At the r2SCAN molecular dynamics level, one impact of a neutral 25 eV Ar atom on Cl-exchanged β-Si3N4(0001) (6.0 NH2 and 6.0 NH per nm², 6.0 NH2→Cl exchanges per nm²) (incident along the normal, on a line that passes 0.08 Å from H 0.7 Å above the top and 0.49 Å from N 0.1 Å below the top, slab at 0 K, depths below the host's highest atom, negative above it) (remark: one trajectory, not a mean) shows a potential energy change at 240.3 fs of 7.36 eV and a potential energy change at 280.3 fs of 6.98 eV.
At the r2SCAN ΔSCF level, Be on Ga's site next to S on O's site in β-Ga2O3 (C2/m) (charge -1, on the Ga site with 4 O at 1.84 to 1.87 Å and the O site with 3 Ga at 1.84 to 1.94 Å, atom: S with 1 Be at 2.13 Å and 2 Ga at 2.25 to 2.26 Å, part of the defect) (remark: such values missed their lab check, which had only other elements) shows a S 2p core-level binding energy shift relative to substitutional S on the O site in charge state 0 of -1.03 eV, an initial-state S 2p binding-energy shift with respect to the S_O defect with charge 0 of -1.03 eV and a core-hole screening contribution to the S 2p binding-energy shift with respect to substitutional S_O with charge 0 of 0.00 eV.
According to r2SCAN+rVV10, the band of the Mo-N stretch of N bonded to two C and Mo (3 modes per cell) at the reacting site after the step O-H* + Mo(NMe2)4 → O-Mo(NMe2)3* + HNMe2 on hydroxylated α-cristobalite SiO2(101) (single silanols, 4.9 OH/nm²) (1.6 nm² cell) (remark: such values missed their lab check in r2SCAN+rVV10; the product may have lower forms; less sure, as it couples to atoms that were held) has a harmonic vibrational frequency (intensity-weighted average) of 549 1/cm and a harmonic frequency of the deuterated isotopologue (D replacing H) of 488 1/cm.
According to HSE06, the Cd–Cd complex (CdGa–CdGa) in GaN (charge +1, spin 3/2, about C1 symmetry, nucleus: N with 2 Ga at 1.90 to 1.91 Å and 2 Cd at 2.14 to 2.17 Å, with the most spin) has an a_iso(¹⁴N) of 5.84 MHz, a dipolar hyperfine coupling T of ¹⁴N (A∥ = A_iso + 2T) of 8.12 MHz, a quadrupolar coupling constant C_Q for nitrogen-14 of 3.51 MHz, a quadrupolar asymmetry parameter η_Q of 0.28, a spin density integrated over the atom's Voronoi cell of 0.566 electrons and an atomic s spin population ρ_s (PAW sphere) of 0.014 electrons.
According to LDA, Ba- and Ta-codoped o-Hf0.5Zr0.5O2 (Pca2₁), Ba at 3.12% and Ta at 6.25% of the cation sublattice (stress-free, one quasi-random Zr15Hf14Ta2BaO64 cell, single domain, axis 1 the long one and 3 along the polarization as counted from fluorite) (remark: not checked against measurements) has a stiffness coefficient C44 of 87 GPa, a stiffness coefficient C55 of 93 GPa and a stiffness coefficient C66 of 128 GPa.
At the r2SCAN+rVV10 level, the band of the umbrella of GeH3 bonded to Si (one mode per cell) at the reacting site after the step Ge2H6(g) → GeH3* + GeH3* (at the two atoms of one dimer (bare Si and bare Sn)) on Si (001) (2×1 phase, H-capped elsewhere) (2.4 nm² cell) (remark: the product may have lower forms) shows a ν̃_harm of 782 1/cm and a harmonic frequency of the deuterated isotopologue (D replacing H) of 560 1/cm.
At the r2SCAN on HSE06 geometries level, the Ti–Al complex (TiHf–AlHf) in ferroelectric orthorhombic HfO2 (charge 0, spin 1/2, about C1 symmetry, nucleus: Hf with 7 O at 2.06 to 2.32 Å, 3.54 Å from the atom with the most spin) (remark: a lower, rearranged state exists; the electron may be partly the host's own) shows a spin density integrated over the atom's Voronoi cell of -0.001 electrons.
At the TASK on r2SCAN geometries level, Ca-doped GaN (P63mc, 6.25% of Ga sites substituted, 2.7×10²¹ cm⁻³) (periodic array of neutral dopants, at the undoped r2SCAN lattice, no spin-orbit coupling) (remark: not checked against measurements) shows a M_tot per dopant of 1 μB, a spin magnetic moment at the Ca site of 0.08 μB and a contribution of Ca's neighbours to the magnetic moment of 0.72 μB.
At the RPBE//rev-vdW-DF2 level, the dissociation of SiH3F* into SiH3* and F* on the Si-terminated HfSi(210) surface (lattice parameters b < c < a) (remark: not checked against measurements) shows a reaction energy with each species adsorbed separately of -0.26 eV.
According to r2SCAN+rVV10, a surface Zr atom (bonded to 6 O and H; 1.4 Å below the adsorbate-free surface's top heavy atom; one of 3 alike) beside intact adsorbed Si2H6 on bare monoclinic ZrO2(-111) (coverage 0.75 per nm²) (remark: at best metastable, as a reacted form is lower) has a shortest Zr–O bond of 2.11 angstrom, a Zr-O bond length (max) of 2.17 angstrom and an interatomic distance between bonded Zr and H atoms of 2.20 angstrom.
At the r2SCAN+rVV10 level, the reaction Si-N + CH3OH → Si-OCH3 + H-N of one molecule with one Si-N bond in amorphous SiBCN with 8 at.% H (Si28B24N54C8H10 model) (at one 1.77 Å bond picked for a low transition state, with the attacked Si bonded to 3 N and 1 C, and the leaving N to 1 H, 1 B and 1 Si at angles of 108° and 146° to the bond) (remark: not checked against measurements; the glass is a bond-switching model; other bonds change too; this glass's gap and easiest reactions may be those of defects) shows an energy of the unreacted molecule adjacent to the bond vs. the isolated molecule and guest-free glass of -0.32 eV.
At the r2SCAN level, an O atom (bonded to 3 In and 1 Zn; 3.73 Å from the defect) at interstitial H (charge -1; as a hydroxyl; nearest metals In at 2.5 Å, Zn at 2.5 Å, In at 2.6 Å, In at 2.7 Å and In at 3.0 Å) in amorphous indium-zinc oxide (2:1 In:Zn) (remark: not checked against measurements; a learned potential made the glass; it may ionize in a larger cell; metals trap two of the electrons, and in HSE06 such forms are almost never as stable as charge +1; without the cell's charged background, about 0.2 eV higher per unit of positive charge; with the core hole its sign may differ) shows an O 1s binding energy shift in the initial-state approximation, relative to the O mean in the pristine film of 0.24 eV and an O 1s binding energy shift without final-state effects, relative to the same atom in the absence of the defect of -0.01 eV.
At the r2SCAN+rVV10 level, rock-salt MgO:Ti with 2 Ti substituting for Mg and 2 Mg vacancies, 16 formula units (lowest arrangement found, stress-free, space group C2/m) (remark: not checked against measurements) shows an effective CN of Ti atoms of 5.7, a largest deviation of Ti from its ideal lattice site of 0.08 angstrom and a largest deviation of O from its ideal lattice site of 0.24 angstrom.
According to LAK ΔSCF on r2SCAN geometries, an O atom (neighbours Zn at 1.90 Å (which has 3 O), Zn at 2.02 Å (4 O), Zn at 2.09 Å (4 O), In at 2.24 Å (5 O); 2.25 Å from the defect) at an O vacancy holding one H (charge +1; as H on metal; the missing O was bonded to 4 Zn; nearest metals Zn at 1.9 Å, Zn at 2.0 Å, Zn at 2.1 Å, Zn at 2.1 Å and Zn at 3.5 Å) in amorphous indium-zinc oxide (1:5 In:Zn) (remark: not checked against measurements; a learned potential made the glass; without the cell's charged background, about 0.2 eV higher per unit of positive charge) has an O 1s XPS binding energy shift vs. the mean over O atoms in the defect-free film of 0.25 eV.
At the harmonic transition-state theory on RPBE//rev-vdW-DF2 level, the reaction Si2H6* → 2 SiH3* on Rh(211) precovered with 1.7 hfac per nm² (1.78 nm² cell, hfac: hexafluoroacetylacetonate) (remark: the layer has a lower arrangement that the search missed; the layer rearranges into a higher form than its reference, and a lower one may exist; the search may have missed a lower arrangement of the layer; the path may rise further; only an estimate, as no saddle converged) shows a base-10 logarithm of the reaction probability per incident gas molecule at 300 °C, if not blocked by the layer of -13.1.
At the HSE06 (relaxed in HSE06) level, interstitial molecular O2 in amorphous gallium zinc oxide (Ga:Zn = 1:2) (at a site beside a void where it rests at charge 0 as a triplet O2 molecule, with O bonded to Zn at 2.46 Å, and O bonded to Zn at 2.36 Å) (remark: a learned potential made the glass; not checked against measurements, and a related check on crystals missed; one site in one model) shows an effective U of the defect of 0.52 eV.